compound, symmetry, case, functional, remark, result
ZrSn3Se8, Cm, -, r2SCAN+D3(BJ), -, atomic volume 26.3 Å^3/atom
AuAsSe4, C2/c, -, r2SCAN, doubtful, reciprocal of the direction-averaged inverse hole effective mass 0.836 m_0
CaCd2AsSb, P3m1, on the lattice of CaMg2AsSb, PET-OMat-S (machine-learned potential), -, bulk modulus B0 48 GPa
Ba3Sr3Zn2CdGa3, Imm2, -, HSE06, -, atomic volume 33.0 Å^3/atom